First-principles data

| Formula | Case | Method | Ground-state q_Bader(Ru) [e] | Bader atomic charge q(Ru) in the core-hole final state, hole charge counted [e] | Range (max − min) of Ru 3d5/2 shifts over like atoms in the initial-state approximation [eV] |
|---|---|---|---|---|---|
| Ru(0001) (clean surface) | surface Ru atom (bonded to 9 Ru, and to Cl of the adsorbate; level with the adsorbate-free surface's top heavy atom; one of 6 alike) beside intact adsorbed ZrCl4, coverage 0.99 per nm² | r2SCAN on r2SCAN+rVV10 geometries | 0.06 | -0.22 | 0.11 |